We ran r2SCAN+rVV10 on β-Si₃N₄(0001) bearing 6.0 NH₂ and 6.0 NH per nm², following the adsorption of 5.3 HF per nm² (1.50 nm^2 surface supercell) and found that its ⟨q_Bader⟩ before modification, lifted surface N bonded to 1 added H is -1.57 e and its mean net Bader charge after modification, lifted surface N atoms bonded to 1 added H atoms is -1.12 e.
When yttrium substituting for hafnium (Y_{Hf}) in ferroelectric orthorhombic HfO₂ (charge +1, spin 1, about C1 symmetry, nucleus: O with 3 Hf at 2.07 to 2.18 Å, 6.69 Å from the atom with the most spin) is calculated with r2SCAN on HSE06 geometries (remark: a lower, rearranged state exists; the defect's images may have set the spin's place; the electron may be partly the host's own; in a test radical the isotropic part was over 25% off the all-electron value), the isotropic hyperfine parameter a for ¹⁷O is -4.87 MHz and the electron–nuclear dipolar coupling constant T for ¹⁷O (A∥ = A_iso + 2T) is -4.84 MHz.
When an adatom of silicon on the (111)-oriented platinum surface (lowest-energy site at a coverage of 2.1 Si/nm²) is calculated with rev-vdW-DF2 (remark: this method missed its lab check on pure metals), the adsorption energy of Si w.r.t. the bulk Si chemical potential, negative if exothermic is -1.65 eV.
We ran PBEsol on r2SCAN geometries on an interstitial antimony atom (Sbᵢ) in trigonal W₂C (space group P3̄1m, trigonal) (remark: not checked against measurements; a lower, disordered structure isn't counted) and found that its dissolution energy of Sb, referenced to bulk Sb is 8.22 eV.
We ran PBE0-D3(BJ) on r2SCAN+rVV10 geometries on the reaction Si-O + CH3OH → Si-OCH3 + H-O of one molecule with one Si-O bond in H-free a-SiO_xC_y with 9 at.% C (cell composition Si₄₂C₁₀O₆₄) (for one 1.67 Å Si–O bond chosen for its low-energy transition state, attacked Si coordinated by 4 O, leaving O by 2 Si, Si–O–Si angle 158°) (remark: the same calculation in r2SCAN+rVV10 missed its lab check on reaction energies; the glass is a bond-switching model) and found that its reaction energy relative to the gas-phase molecule and the pristine glass (negative = exothermic) is -1.35 eV.
We ran HSE06 on r2SCAN+rVV10 geometries on monoclinic (P21/c) ZrO2 (clamped to the polar phase's (101) plane at -3% biaxial strain, in its own lowest orientation) (remark: not checked against measurements; the monoclinic phase is strongly distorted) and found that its energy relative to the polar orthorhombic Pca2_1 film is -33.0 meV per formula unit.
When a gallium–hafnium defect pair (Ga_{Al}–Hf_{Al}) in theta-Al₂O₃ (charge 0, spin 1/2, on the Al site with 4 O at a mean 1.77 Å and the Al site with 6 O at a mean 1.93 Å, about C1 symmetry, nucleus: Hf with 6 O at 2.02 to 2.25 Å, part of the defect and with the most spin) is calculated with HSE (remark: this charge is never the stable one), the spin-up minus spin-down electron count in the atom's Voronoi cell is 0.325 electrons, the PAW-sphere s spin population of the atom is 0.007 electrons, the net p-electron spin within the atom's projector augmented-wave sphere is 0.006 electrons and the d-projected spin magnetization within the atom's PAW sphere is 0.239 electrons.
We ran HSE06 on r2SCAN geometries on an O atom (bonded to 1 In, 1 Ga and 1 Zn; 2.63 Å from the defect) at an O vacancy holding one H (charge -1; as H on metal; the missing O was bonded to 1 In, 1 Ga and 1 Zn; nearest metals In at 1.6 Å, Zn at 1.9 Å, Ga at 2.1 Å, Ga at 3.1 Å and Ga at 3.3 Å) in amorphous indium gallium zinc oxide with an atomic ratio of In:Ga:Zn = 1:2:1 (remark: such values missed their lab check; a learned potential made the glass; it may ionize in a larger cell; metals trap two of the electrons, and in HSE06 such forms are almost never as stable as charge +1; includes a lasting rearrangement of the glass) and found that its C_Q(¹⁷O) is 5.26 MHz.
When the product complex of the gas-phase protolysis Rh(EtCp)(CO)2 + CH3CH2OH → Rh(CH3CH2O)(CO)2 + EtCpH (singlet; EtCpH: 1-ethylcyclopentadiene) is calculated with ωB97X-D3(BJ), the r_Rh–C (bond cleaved in the reaction) is 2.33 Å, the Rh-C MBO (bond broken on reaction) is 0.67, the r_H–O (bond cleaved in the reaction) is 2.41 Å, the H-O MBO (bond broken on reaction) is 0.00, the r(Rh–O) for the bond made in the reaction is 1.96 Å and the MBO(Rh–O) for the bond formed during the reaction is 0.56.
We ran PBEsol on HSE06 geometries on a germanium–magnesium defect pair (Ge_{Al}–Mg_{Al}) in wurtzite AlN (charge -1, spin 1/2, about C1 symmetry, nucleus: N with 3 Al at 1.87 to 1.89 Å and 1 Ge at 2.00 Å, 2.0 Å from the atom with the most spin) (remark: this charge is never the stable one) and found that its a_iso(¹⁴N) is 67.6 MHz, its nitrogen-14 anisotropic hyperfine parameter (A∥ − a)/2 is 4.54 MHz, its ¹⁴N NQCC is 1.54 MHz and its spin-up minus spin-down electron count in the atom's Voronoi cell is 0.115 electrons.
When Ga migration by the vacancy mechanism in Zr (space group P63/mmc) (on Zr's site, paired with a vacancy of Zr) is calculated with RPBE on r2SCAN geometries (remark: the same calculation in r2SCAN missed its lab check on differences between solutes), the intrinsic diffusion activation energy (equilibrium vacancies) is 2.83 eV and the activation energy for diffusion with a frozen-in vacancy concentration is 0.78 eV.
When H_i at the SiO₂/Al₀.₂₅Ga₀.₇₅N interface for both polarities of Al₀.₂₅Ga₀.₇₅N (1.5 Å inside a-SiO₂, from interface 1, the metal face (0001) of Al₀.₂₅Ga₀.₇₅N against SiO₂, bonded to 1 N in the +1 charge state and to 1 Al in the -1 state) is calculated with HSE (remark: one site in one model; the H stays a proton, with its electrons on the stack's own atoms), the spin-only total magnetic moment of the supercell, charge state 0 is 1 μB, the d(H–O), shortest bond of the H atom, q = 0 is 1.027 Å, the IAO charge on the hydrogen atom (q = 0) is 0.33 e and the largest atomic Hirshfeld spin population, on Al, charge state 0 is 0.41 μB.
When the aqueous cleavage of the Si-Si bond of Si(SiH3)F2-SiH3 (a cluster model of silicon) by F⁻ (no further explicit waters, etchant at 1 mol/L, associative path) is calculated with ωB97M-V/SMD//B3LYP-D4 (remark: this method missed its lab check; no saddle was found, so a constrained structure stands in for it; with so few waters the separated reactants lie too high, so the etchant seems too reactive), the electronic energy of the first transition state (Si-F bond formation) relative to the separated reactants is -6.9 kJ mol⁻¹ and the E_elec of the Si–Si cleavage transition state TS2 relative to the sum of the isolated reactant energies is -46.8 kJ mol⁻¹.
We ran r2SCAN+rVV10 on the reaction Na-O + H2 → Na-H + H-O of one molecule with one Na-O bond in amorphous Na2Si2O5 (at one 2.23 Å bond picked as typical, with the attacked Na bonded to 5 O, and the leaving O to 1 Si and 3 Na at angles of 97°, 97° and 134° to the bond, before the molecule comes) (remark: a learned potential made the glass) and found that its net atomic charge on the attacked Na (Bader) is 0.88 e and its Bader effective charge of the departing O atom is -1.62 e.
We ran HSE06 ΔSCF on a C atom (bonded to 1 N at 1.53 Å and 3 Si at 1.95 to 1.98 Å; bonded to the added N; 1.4 Å into the 4H-SiC from the interface at the Si face (0001) of 4H-SiC) at a Si dangling bond (backed by three C) with N in place of the Si (charge +1; spin moment 1 μB; 1.2 Å into the 4H-SiC from the interface at the Si face (0001) of 4H-SiC) in a stack of SiO₂ on the {0001} faces of 4H-SiC (remark: atoms' shifts narrowly missed their lab check; one small model of the interface; the mean of any spin-split line) and found that its C 1s core-level shift (CLS) referenced to the same atom in the defect-free cell is 2.26 eV.
When an Sb-for-Si substitution at a Si dangling bond with three N back-bonds near the interface of Si₃N₄ on polar Al₀.₂₅Ga₀.₇₅N surfaces (amorphous Si₃N₄ on Al₀.₂₅Ga₀.₇₅N(0001̄) (N face), interface no. 2, 5.1 Å from the interface into the Si₃N₄) is calculated with HISS (remark: one site in one model; a metastable level in HSE06; involves a charge at which the stack's own anions bond to each other; the same calculation in HSE06 missed its lab check), the E(+2/+1) − EV, with EV of Al₀.₂₅Ga₀.₇₅N is 1.71 eV.